{"formula": "ScHfTiN3", "sg": "Imm2", "xc": "r2SCAN", "volume per atom [Å^3/atom]": 10.8}
{"formula": "Cd2FeNbO6", "sg": "R3", "xc": "a switching path (energies and Berry phases in r2SCAN+U)", "ideal switching field [MV/cm]": 1.9}
{"formula": "PbIn2S4", "sg": "Pnma", "xc": "r2SCAN+rVV10", "density [g/cm3]": 6.04, "E_hull (compound itself excluded from the hull) [meV atom⁻¹]": -7, "E_coh [eV atom⁻¹]": 3.73, "experiment": "PbIn2S4 (monoclinic): density 5.5 g/cm³"}
{"formula": "MnSiP5", "sg": "Cm", "xc": "r2SCAN", "bulk modulus K [GPa]": 134}
{"formula": "HgMo3Se6", "sg": "P-3m1", "xc": "HSE06 with spin-orbit coupling", "Eg,dir − Eg (HSE06+SOC) [eV]": 0.20, "HSE06 band gap reduction due to spin-orbit coupling [eV]": 0.00}
{"formula": "ordered Ga0.5Al0.5N", "sg": "R3m", "xc": "r2SCAN", "bulk modulus K [GPa]": 204}
{"formula": "PbHfV2O8", "sg": "P21/c", "xc": "r2SCAN+U", "computed band gap [eV]": 2.48}
{"formula": "OsTeSe", "sg": "P21/c", "xc": "r2SCAN+rVV10", "volume per atom [Å^3/atom]": 20.0}
{"formula": "NiS (nickel(II) sulfide)", "sg": "P42/m", "xc": "r2SCAN", "density [g/cm3]": 5.22, "E_hull (compound itself excluded from the hull) [meV atom⁻¹]": 58, "E_coh [eV atom⁻¹]": 4.23, "experiment": "NiS (phase not stated): cohesive energy 189 kcal/mol; NiS (rhombohedral, R3m): density 5.374 g/cm³ (calculated from X-ray cell)"}
{"formula": "GdCuO2", "sg": "R-3m", "case": "temperature: 300", "xc": "Boltzmann equation in PET-OMat, on a structure that the potential relaxed and DFT didn't", "remark": "without scattering by spins", "direction-averaged lattice thermal conductivity at 300 K from the phonon BTE with a machine-learning interatomic potential [W m-1 K-1]": 14.50, "lattice thermal conductivity along the most conductive direction at 300 K from the Boltzmann transport equation with a machine-learned potential [W m-1 K-1]": 17.32, "smallest eigenvalue of κ_lat (ML potential, phonon BTE, T = 300 K) [W m-1 K-1]": 13.08, "anisotropy factor κ_lat(max)/κ_lat(min) at T = 300 K from the BTE with MLIP force constants": 1.32, "average lattice thermal conductivity without isotope scattering at 300 K from the Boltzmann transport equation with a machine-learned interatomic potential [W m-1 K-1]": 14.68, "lattice thermal conductivity along the a axis at 300 K from the Boltzmann transport equation with a machine learning interatomic potential [W m-1 K-1]": 13.08}
{"formula": "Li5Ag4Sb3", "sg": "P31m", "case": "gap: HSE06, wavelength: 365, period: 100, width: 30, height: 150", "xc": "r2SCAN, with independent particles", "Re(ñ) of the film at 365 nm": 3.25, "extinction coefficient κ of the film at a wavelength of 365 nm": 3.14}
{"formula": "AlGe8P", "sg": "Imm2", "xc": "B3LYP", "ΔEf [eV atom⁻¹]": -0.12}
{"formula": "Sc2NS", "sg": "P63/mmc", "xc": "r2SCAN", "bulk modulus K [GPa]": 149}
{"formula": "α-Ba2ZrF8", "xc": "r2SCAN+rVV10", "computed band gap [eV]": 6.92}
{"formula": "ScCrTe3", "sg": "P6322", "xc": "HSE06", "computed band gap [eV]": 0.09}
{"formula": "CsAu3S2", "sg": "P-3m1", "xc": "r2SCAN", "modulus of rigidity [GPa]": 5, "Young's modulus [GPa]": 13}
{"formula": "La14Ti12O45", "sg": "P312", "xc": "r2SCANh", "volume per atom [Å^3/atom]": 12.3}
{"formula": "SnWMo2O8", "sg": "P-1", "xc": "r2SCAN", "volume per atom [Å^3/atom]": 11.4}
{"formula": "wurtzite lithium fluoride", "xc": "r2SCAN", "maximum electromechanical coupling coefficient k_t² [%]": 24.9, "d33,max [pC/N]": 31.3, "e33,max [C/m2]": 0.98, "maximum effective transverse piezoelectric coefficient e31,f [C/m2]": 1.04, "maximum piezoelectric voltage constant g33 [mV m/N]": 377.5, "maximum piezoelectric energy-harvesting FOM (e31,f)²/(ε_0ε_r) [GPa]": 19.8}
{"formula": "PbSb2O6-type calcium metaantimonate", "case": "(0001) surface", "xc": "r2SCAN", "valence band maximum below the vacuum level [eV]": 5.69}
{"formula": "Ti2GeO6", "sg": "I41/amd", "xc": "DD-RSH-CAM with spin-orbit coupling", "computed band gap [eV]": 4.98}
{"formula": "W5Mo", "sg": "Cmmm", "xc": "r2SCAN+rVV10", "density [g/cm3]": 17.83, "E_hull (compound itself excluded from the hull) [meV atom⁻¹]": 10, "E_coh [eV atom⁻¹]": 7.99, "electronic DOS g(EF) [per eV per atom]": 0.39}
{"formula": "Hf2TaRe3", "sg": "R-3m", "xc": "r2SCAN, intrinsic part, bands filled at 300 K", "unconventional spin Hall conductivity (r²SCAN, spin polarisation along the spin flow) [ħ/e S/cm]": 130, "intrinsic spin Hall conductivity calculated with r²SCAN [ħ/e S/cm]": -635}
{"formula": "WBO4", "sg": "I41/a", "xc": "r2SCAN+U", "computed band gap [eV]": 2.82}